Calculated properties

Calculations on AgSiF₆ (P1̄, triclinic) (at 600 K) with r2SCAN yield an intragranular κ_lat along the a axis (grain size 100 nm) of 1.8 W/(m K), a lattice thermal conductivity κL of an individual 100 nm crystallite along the b axis of 1.3 W/(m K) and a κL along c in a single 100 nm grain of 2.0 W/(m K).